Mo(321): cyclo[C(CHCH)CHCHCHCHCH]* → cyclo[C(CHCH)CCHCHCHCH]* + H* by r²SCAN+rVV10//rev-vdW-DF2 (remark: the same calculation in rev-vdW-DF2 missed its lab check) -> activation barrier from the adsorbed reactant 0.84 eV
splitting of chemisorbed CH3OH into adsorbed CH2OH and a hydrogen adatom on Si-terminated NbSi2(10-12) by RPBE//rev-vdW-DF2 -> activation barrier from the adsorbed reactant 1.31 eV, energy of the transition state relative to the gas-phase reactant 1.23 eV
splitting of chemisorbed AlI3 into adsorbed AlI2 and an iodine adatom on Al-terminated Al3Ta(110) by optB88-vdW//rev-vdW-DF2 (remark: the same calculation in rev-vdW-DF2 missed its lab check) -> activation barrier from the adsorbed reactant 0.28 eV, energy of the transition state relative to the gas-phase reactant -2.32 eV
loss of a C atom from CC(C)CHCHCC* to the Ru(10-15) surface, leaving CCHCHC(C)C* + C* by optB88-vdW//rev-vdW-DF2 (remark: the same calculation in rev-vdW-DF2 missed its lab check) -> activation barrier from the adsorbed reactant 1.61 eV
reaction (Cp)* → CHCHCHCHCH* on Si-terminated MnP-type RhSi(011) (axes b < a < c) by rev-vdW-DF2 (remark: this method missed its lab check) -> activation barrier from the adsorbed reactant 1.84 eV
the reaction AlH(EtCp)* → AlH* + (EtCp)* on Al/Ir-terminated IrAl(110) by rev-vdW-DF2 (remark: this method missed its lab check) -> activation barrier from the adsorbed reactant 0.41 eV
splitting of chemisorbed SiBr2I into adsorbed SiBrI and a bromine adatom on Si-terminated Mo5Si3(110) by optB88-vdW//rev-vdW-DF2 (remark: the same calculation in rev-vdW-DF2 missed its lab check; the saddle has no imaginary mode on a rigid slab) -> activation barrier from the adsorbed reactant 0.32 eV
the reaction Ir(chd)* → Ir(cyclo[CH2CHCHCHCHCH])* + H* on Ir(211), chd: 1,3-cyclohexadiene by optB88-vdW//rev-vdW-DF2 (remark: the same calculation in rev-vdW-DF2 missed its lab check; the barrier may be far too high, as the path may not begin at the reactant's lowest pose) -> activation barrier from the adsorbed reactant 0.83 eV